Crystal & Symmetry & Case & Functional & Remark & Result \\
\hline
cubic CoNb₃ & Pm3̄n & - & DFT-LDA & - & density of states within about 0.4 eV of the Fermi energy 1.070 states/eV per atom \\
Sn5Ge5Si2 & Pm & Al substituting for Ge (next to 2 Ge and 2 Sn), 1 in 10 & r²SCAN+SOC & - & density of states within about 0.4 eV of the Fermi energy 0.149 states/eV per atom \\
cubic Co₆NbTi & Fm3̄m & - & optB86b-vdW & - & density of states within about 0.4 eV of the Fermi energy 1.245 states/eV per atom \\
Ca3Au4Ge2 & C2/m & neutral Ge vacancy, 36-atom cell & hybrid DFT (HSE06) & - & density of states within about 0.4 eV of the Fermi energy 0.359 states/eV per atom \\
rhombohedral Cu₅Co₃ & R3̄m & - & DFT (PBEsol) & - & density of states within about 0.4 eV of the Fermi energy 0.831 states/eV per atom; spin polarization near the Fermi level -58.01 %; highest spin moment of any atom 1.639 μ_B \\
Ca2PtPd & Fm-3m & - & r²SCAN+SOC & - & density of states within about 0.4 eV of the Fermi energy 0.254 states/eV per atom \\
orthorhombic Zr₅Ge₃ & Fmmm & Hᵢ[0], 32 atoms per supercell & DFT (r2SCAN) & - & density of states within about 0.4 eV of the Fermi energy 0.813 states/eV per atom \\
hexagonal Zn₃CuNb₂ & P6₃/mmc & - & hybrid DFT (HSE06) & - & density of states within about 0.4 eV of the Fermi energy 0.645 states/eV per atom \\
rhombohedral PtTe & R3̄m & P_Te, 1-in-26 replacement & r²SCAN+D3(BJ) & - & density of states within about 0.4 eV of the Fermi energy 0.418 states/eV per atom \\
Sr2MgPd4Sb3 & P-4m2 & - & DFT (r2SCAN) & - & density of states within about 0.4 eV of the Fermi energy 0.402 states/eV per atom \\
trigonal NbB₂ & P3̄m1 & - & GAM & - & density of states within about 0.4 eV of the Fermi energy 0.313 states/eV per atom \\
monoclinic In₂Ta₃Se₆ & C2 & In_Ta[0] (site 2 of 2), 33 atoms per supercell & BEEF-vdW & - & density of states within about 0.4 eV of the Fermi energy 0.219 states/eV per atom \\
tetragonal SnRhIrLaP & P4/nmm & V_La[0], 30 atoms per supercell & r²SCAN+SOC & - & density of states within about 0.4 eV of the Fermi energy 0.467 states/eV per atom \\
tetragonal ZnFeTa₄ & P4/mcc & - & DFT (PBEsol) & - & density of states within about 0.4 eV of the Fermi energy 1.062 states/eV per atom \\
PtIn & Pm-3m & - & optB88-vdW & - & density of states within about 0.4 eV of the Fermi energy 0.401 states/eV per atom \\
tetragonal PdIrY₂C & P4/mmm & - & hybrid DFT (HSE06) & - & density of states within about 0.4 eV of the Fermi energy 0.336 states/eV per atom \\
tetragonal Au₄Ti₃Zr & P4mm & - & hybrid DFT (HSE06) & - & density of states within about 0.4 eV of the Fermi energy 0.410 states/eV per atom \\
Mg8SbAs3N2 & Amm2 & - & r²SCAN+D4 & - & density of states within about 0.4 eV of the Fermi energy 0.430 states/eV per atom \\
D022 NbPd3 & I4/mmm & - & DFT-LDA & - & density of states within about 0.4 eV of the Fermi energy 0.521 states/eV per atom \\
hexagonal Mo₃TaSe₆Te₂ & P6̄m2 & Bi_Mo (site 1 of 2), 1-in-12 replacement & r²SCAN+D3(BJ) & doubtful: the cells may differ in a second way, such as a distortion that only some of them made, so their differences needn't come from the stated change & density of states within about 0.4 eV of the Fermi energy 0.349 states/eV per atom \\
hexagonal Sn₂CoLa₆ & P6̄2m & - & hybrid DFT (HSE06) & - & density of states within about 0.4 eV of the Fermi energy 0.945 states/eV per atom \\
orthorhombic ZnZr₂Si & Amm2 & - & r²SCAN+rVV10 & - & density of states within about 0.4 eV of the Fermi energy 0.588 states/eV per atom \\
tetragonal Au₃AgY₆La₂ & I4mm & - & DFT (r2SCAN) & - & density of states within about 0.4 eV of the Fermi energy 0.971 states/eV per atom; maximum zone-centre vibrational frequency of the computational cell 156.9 cm^-1; mixing energy relative to LaY₃Ag₂ and LaY₃Au₂ in the P4/mmm structure -2.102 meV per atom \\
Y5Pd2Ag & Fmmm & neutral Y vacancy (3-fold site), 32-atom cell & HISS & - & density of states within about 0.4 eV of the Fermi energy 0.802 states/eV per atom \\